With r2SCAN+rVV10, we obtain for Ag$_2$Br$_4$Cd in I$\bar{4}$ a magnetization M of 0.0 Bohr magnetons per atom.
With DFT-r2SCAN, we obtain for CaNp$_2$O$_6$ in C2/c (remark: the magnetic order is undecided) a magnetization M of 0.4 Bohr magnetons per atom.
With HSEsol, we obtain for BaCuScSe$_3$ in P2$_1$/m a magnetization M of 0.0 Bohr magnetons per atom.
With r2SCAN+U, we obtain for Br$_9$Mo$_2$Na$_3$ in Cm a magnetization M of 0.0 Bohr magnetons per atom.
Calculations on K3CrSe3 in P63/mcm with DFT-PBE yield a magnetization M of 0.0 Bohr magnetons per atom.
Calculations on GeO$_6$Sr$_2$Ti in P4/mmm with DFT-r2SCAN yield a magnetization M of 0.0 Bohr magnetons per atom.
Calculations on Ca(OH)$_2$·H$_2$O in Cm with r2SCAN+rVV10 yield a magnetization M of 0.0 Bohr magnetons per atom.
Calculations on CsNaPtS2 in Cmc2_1, No. 36 with r2SCAN+rVV10 yield a magnetization M of 0.0 Bohr magnetons per atom.